Calculated properties

amorphous In-Ga-Zn oxide (In:Ga:Zn = 1:3:2), Zn atom (bonded to 4 O at 1.93 to 2.03 Å), defect-free, quenched sample 5 by HSE06 on r²SCAN geometries (remark: such values missed their lab check; a learned potential made the glass) => ⁶⁷Zn NQCC (C_Q) 18.5 MHz
amorphous In-Zn oxide (In:Zn = 1:1), Zn atom (bonded to 4 O; to 5 O without the defect; 1.91 Å from the defect) at an O vacancy (charge 0; the missing O was bonded to 1 In and 3 Zn; nearest metals Zn at 1.4 Å, Zn at 1.8 Å, Zn at 1.9 Å, In at 2.3 Å and Zn at 3.0 Å) by HSE06 on r²SCAN geometries (remark: such values missed their lab check; a learned potential made the glass) => ⁶⁷Zn NQCC (C_Q) 6.4 MHz
amorphous In-Zn mixed oxide with a molar In-to-Zn ratio of 1:5, Zn atom (bonded to 4 O; 2.36 Å from the defect) at interstitial H (charge -1; as H on metal; nearest metals Zn at 1.6 Å, Zn at 1.9 Å, Zn at 2.4 Å, Zn at 2.4 Å and Zn at 2.9 Å) by r2SCAN meta-GGA (remark: such values missed their lab check; a learned potential made the glass; usually not the lowest form at this charge) => ⁶⁷Zn NQCC (C_Q) 23.6 MHz, asymmetry ηQ of the quadrupole coupling tensor 0.38
amorphous In-Ga-Zn-O (In:Ga:Zn = 1:1:4), Zn atom (bonded to 4 O; 3.45 Å from the defect) at an O vacancy holding one H (charge +1; as H on metal; the missing O was bonded to 4 Zn; nearest metals Zn at 2.0 Å, Zn at 2.0 Å, Zn at 2.0 Å, Zn at 3.0 Å and Zn at 3.4 Å) by r2SCAN meta-GGA (remark: such values missed their lab check; a learned potential made the glass; the sign means little, as η is near 1) => ⁶⁷Zn NQCC (C_Q) 32.0 MHz, asymmetry ηQ of the quadrupole coupling tensor 0.97
amorphous In-Zn oxide (In:Zn = 2:1), Zn atom (bonded to 5 O at 1.98 to 2.17 Å), defect-free, quenched sample 1 by r2SCAN meta-GGA (remark: such values missed their lab check; a learned potential made the glass) => ⁶⁷Zn NQCC (C_Q) 25.9 MHz, asymmetry ηQ of the quadrupole coupling tensor 0.14
amorphous Ga-Zn mixed oxide with a molar Ga-to-Zn ratio of 1:5, Zn atom (bonded to 4 O; to 5 O without the defect; 2.76 Å from the defect) at an O vacancy holding one H (charge +1; as H on metal; the missing O was bonded to 4 Zn; nearest metals Zn at 1.7 Å, Zn at 2.1 Å, Zn at 2.8 Å, Zn at 3.2 Å and Zn at 3.6 Å) by HSE06 on r²SCAN geometries (remark: such values missed their lab check; a learned potential made the glass; includes a lasting rearrangement of the glass) => ⁶⁷Zn NQCC (C_Q) 21.8 MHz
amorphous InGaZnO4 of low density (5.53 g/cm³), Zn atom (bonded to 5 O; 3.80 Å from the defect) at an O vacancy (charge 0; the missing O was bonded to 2 In, 1 Ga and 1 Zn; nearest metals Zn at 1.5 Å, Ga at 1.6 Å, In at 2.3 Å, In at 2.6 Å and Zn at 3.8 Å) by r2SCAN meta-GGA (remark: such values missed their lab check; a learned potential made the glass; the sign means little, as η is near 1) => ⁶⁷Zn NQCC (C_Q) -14.0 MHz, asymmetry ηQ of the quadrupole coupling tensor 0.94
amorphous In-Ga-Zn-O (In:Ga:Zn = 2:1:2), Zn atom (bonded to 4 O at 1.86 to 2.11 Å), defect-free, quenched sample 4 by r²SCAN with semicore states (remark: such values missed their lab check; a learned potential made the glass) => ⁶⁷Zn NQCC (C_Q) -25.2 MHz
amorphous In-Ga-Zn-O (In:Ga:Zn = 3:1:1), Zn atom (bonded to 4 O and 1 H; to 5 O without the defect; 1.87 Å from the defect) at an O vacancy holding two H (charge 0; as two H on metals; the missing O was bonded to 1 In and 3 Zn; nearest metals Zn at 1.9 Å, Zn at 2.1 Å, In at 2.1 Å, Zn at 2.8 Å and Zn at 3.3 Å) by HSE06 on r²SCAN geometries (remark: such values missed their lab check; a learned potential made the glass) => ⁶⁷Zn NQCC (C_Q) -22.2 MHz
amorphous In-Ga-Zn oxide (In:Ga:Zn = 3:1:2), Zn atom (bonded to 4 O; 3.30 Å from the defect) at an O vacancy holding one H (charge +1; as H on metal; the missing O was bonded to 3 In and 1 Zn; nearest metals Zn at 2.0 Å, In at 2.2 Å, In at 2.5 Å, In at 2.5 Å and In at 3.6 Å) by r2SCAN meta-GGA (remark: such values missed their lab check; a learned potential made the glass) => ⁶⁷Zn NQCC (C_Q) 19.1 MHz, asymmetry ηQ of the quadrupole coupling tensor 0.81
amorphous In-Zn mixed oxide with a molar In-to-Zn ratio of 1:2, Zn atom (bonded to 4 O; 2.98 Å from the defect) (the higher in coupling of 2 such) at an O vacancy (charge 0; the missing O was bonded to 2 In and 2 Zn; nearest metals In at 1.5 Å, Zn at 1.9 Å, In at 2.6 Å, Zn at 3.0 Å and Zn at 3.0 Å) by LAK on r²SCAN geometries (remark: such values missed their lab check; a learned potential made the glass; the sign means little, as η is near 1) => ⁶⁷Zn NQCC (C_Q) 26.1 MHz
amorphous In-Ga-Zn oxide (In:Ga:Zn = 2:1:3), Zn atom (bonded to 4 O at 1.95 to 2.06 Å) (the lower in coupling of 2 such), defect-free, quenched sample 1 by r2SCAN meta-GGA (remark: such values missed their lab check; a learned potential made the glass) => ⁶⁷Zn NQCC (C_Q) 15.9 MHz, asymmetry ηQ of the quadrupole coupling tensor 0.47
amorphous Ga-Zn mixed oxide with a molar Ga-to-Zn ratio of 1:2, Zn atom (bonded to 4 O; 2.48 Å from the defect) at an O vacancy holding two H (charge +2; as one H on metal and a hydroxyl; the missing O was bonded to 2 Ga and 1 Zn; nearest metals Ga at 1.8 Å, Ga at 1.9 Å, Zn at 2.3 Å, Zn at 2.7 Å and Zn at 3.6 Å) by LAK on r²SCAN geometries (remark: such values missed their lab check; a learned potential made the glass; the sign means little, as η is near 1) => ⁶⁷Zn NQCC (C_Q) -19.6 MHz
amorphous In-Ga-Zn-O (In:Ga:Zn = 1:3:6), Zn atom (bonded to 4 O; 2.85 Å from the defect) at interstitial H (charge +1; as a hydroxyl; nearest metals Ga at 2.4 Å, In at 2.6 Å, In at 2.6 Å, Zn at 2.7 Å and Zn at 2.9 Å) by r2SCAN meta-GGA (remark: such values missed their lab check; a learned potential made the glass) => ⁶⁷Zn NQCC (C_Q) -21.0 MHz, asymmetry ηQ of the quadrupole coupling tensor 0.86
amorphous In-Ga-Zn-O (In:Ga:Zn = 5:1:6), Zn atom (bonded to 3 O; to 5 O without the defect; 3.47 Å from the defect) at interstitial H (charge -1; as a hydroxyl; nearest metals Zn at 2.4 Å, Zn at 2.5 Å, In at 2.6 Å, In at 2.6 Å and In at 3.1 Å) by r2SCAN meta-GGA (remark: such values missed their lab check; a learned potential made the glass; it may ionize in a larger cell; metals trap two of the electrons, and in HSE06 such forms are almost never as stable as charge +1; includes a lasting rearrangement of the glass) => ⁶⁷Zn NQCC (C_Q) 51.0 MHz, asymmetry ηQ of the quadrupole coupling tensor 0.46
amorphous Ga-Zn mixed oxide with a molar Ga-to-Zn ratio of 2:1, Zn atom (bonded to 4 O at 1.93 to 2.09 Å), defect-free, quenched sample 2 by r²SCAN with semicore states (remark: such values missed their lab check; a learned potential made the glass) => ⁶⁷Zn NQCC (C_Q) 54.6 MHz